Calculated properties

When ScAlN2 in P4/mmm (+2% uniaxial strain along [100]) is calculated with rSCAN, the energy relative to the unstrained cell is 5.368 meV/atom and the uniaxial stress, positive in tension is 8.579 GPa. When ordered Mg0.5Cd0.25Zn0.25O in Pm, No. 6 (+1.6% biaxial strain parallel to (001)) is calculated with MACE-MPA-0 (machine-learned potential), the energy relative to the unstrained cell is 2.983 meV/atom and the mean in-plane stress, positive in tension is 2.241 GPa. We ran PBEsol on Ba2SnTiO6 in Amm2, No. 38 (+1.5% strain along the [001] axis, no transverse cell relaxation) and found that its energy relative to the unstrained cell is 2.037 meV/atom and its uniaxial stress, positive in tension is 3.194 GPa. When MnP-type FeAs in Pnma (+1.5% biaxial strain in the (001) plane) is calculated with PET-OMat-S (machine-learned potential), the energy relative to the unstrained cell is 4.743 meV/atom and the mean in-plane stress, positive in tension is 3.504 GPa. When In3Al3N5P in P3m1, No. 156 (+0.8% biaxial strain parallel to (0001)) is calculated with r2SCAN (remark: doubtful), the energy relative to the unstrained cell is 0.904 meV/atom. We ran PET-OMAD-S (machine-learned potential) on 21R-SiC in R3m (+4.5% shear strain between [0001] and [1-100]) and found that its energy relative to the unstrained cell is 10.08 meV/atom and its shear stress is 6.924 GPa. We ran PBEsol on Ag6ZnSn in Pmm2, No. 25 (+2.4% biaxial strain parallel to (100)) (remark: doubtful) and found that its energy relative to the unstrained cell is 8.399 meV/atom. We ran MACE-MPA-0 (machine-learned potential) on ordered Mg0.25Cd0.5Hg0.25Te in Cm, No. 8 (-2.4% [001] uniaxial strain) and found that its energy relative to the unstrained cell is 2.290 meV/atom and its uniaxial stress, positive in tension is -0.818 GPa. We ran PBE+D3(BJ) on Zn5Se4Te in I-4m2 (-2% biaxial strain in the (100) plane) and found that its energy relative to the unstrained cell is 6.760 meV/atom and its mean in-plane stress, positive in tension is -2.262 GPa. When orthorhombic La-123 (+1% biaxial strain parallel to (001)) is calculated with PET-MAD-S 1.6 (machine-learned potential), the energy relative to the unstrained cell is 2.231 meV/atom and the mean in-plane stress, positive in tension is 2.585 GPa. We ran SevenNet-0 (machine-learned potential) on Co2NiSi6 in P-3m1 (-2.4% biaxial strain in the (0001) plane) and found that its energy relative to the unstrained cell is 5.786 meV/atom and its mean in-plane stress, positive in tension is -2.928 GPa. When ordered In0.5Ga0.5N in Pmn2_1, No. 31 (under biaxial strain of +2% in the (001) plane, other dimensions fixed) is calculated with GFN1-xTB (tight binding), the energy relative to the unstrained cell is 7.466 meV/atom and the mean in-plane stress, positive in tension is 3.816 GPa. We ran rigid-ion Morse (force field) on ordered Sn0.25Ge0.25Si0.5O2 in Cmm2, No. 35 (-3% [100] uniaxial strain) and found that its energy relative to the unstrained cell is 11.23 meV/atom and its uniaxial stress, positive in tension is -13.03 GPa. When ordered Sn0.75Ge0.25O2 in Pmmm, No. 47 (-1.5% biaxial strain parallel to (001)) is calculated with rigid-ion Morse (force field), the energy relative to the unstrained cell is 9.719 meV/atom and the mean in-plane stress, positive in tension is -9.415 GPa. When FeSi-type ruthenium monosilicide in P2_13, No. 198 (-1.5% biaxial strain parallel to (001)) is calculated with PBE, the energy relative to the unstrained cell is 5.624 meV/atom and the mean in-plane stress, positive in tension is -4.377 GPa. We ran r2SCAN on ZrSi4GeN8 in I-4, No. 82 (-0.8% biaxial strain parallel to (001)) and found that its energy relative to the unstrained cell is 1.164 meV/atom and its mean in-plane stress, positive in tension is -2.005 GPa.